1. ordered ZrTa0.5Nb0.5Ge (#71), +3% (001) biaxial strain: r2SCAN meta-GGA density of states N(E) averaged over approximately E_F ± 0.2 eV 0.480 states/eV per atom, strain energy E_s 31.12 meV per atom, average in-plane stress (tensile positive) 8.341 GPa
2. Y2PdAg (#225): r2SCAN meta-GGA density of states N(E) averaged over approximately E_F ± 0.2 eV 0.666 states/eV per atom, Fermi-surface average of v_F 5.744 10⁵ m/s, arithmetic mean of the Voigt and Reuss shear moduli 29.30 GPa, isotropic Young's modulus in the Voigt–Reuss–Hill (VRH) scheme 78.77 GPa, C11 123.0 GPa, C12 64.77 GPa
3. ZrGeO4 (#65): DFT-LDA lowest optical-branch frequency at the BZ center (negative for an imaginary mode) 118.3 1/cm, ⟨ε_∞⟩ 4.879, directionally averaged long-wavelength refractive index 2.209
4. NaTaN2 (#166), external pressure of 2.5 GPa: DFT (PBEsol) V/N 11.6 Å^3/atom
5. ordered Cs0.5Na0.5InO (#8): DFT-LDA CBM effective mass 0.41 m0
6. BaAu2P4 (#139): HSE06 hybrid DFT density of states N(E) averaged over approximately E_F ± 0.2 eV 0.256 states/eV per atom
7. ordered Ba0.25Sr0.5Ca0.25Se (#10), -3% [100] uniaxial strain: PET-OMAD-S+D3(BJ) (machine-learned potential) strain energy E_s 4.617 meV per atom, longitudinal stress in uniaxial tension (+) or compression (−) -1.664 GPa
8. KNaCdSe2 (#119): r2SCAN meta-GGA lowest optical-branch frequency at the BZ center (negative for an imaginary mode) 42.00 1/cm, ⟨ε_∞⟩ 4.740, directionally averaged long-wavelength refractive index 2.177
9. MgCeSn (I4/mmm): DFT (PBEsol) magnetic moment 0.29 μ_B/atom
10. ordered Cd0.25Zn0.75O (#115): r2SCAN+D4 (remark: doubtful) static dielectric constant ε_0 10.4
11. LuAuO2 (#194): DFT (PBEsol) V/N 15.4 Å^3/atom
12. B1 LaS: HSE06 hybrid DFT calculated E_gap 0.00 eV; vs experiment: band gap = 0 eV (a metal, no gap)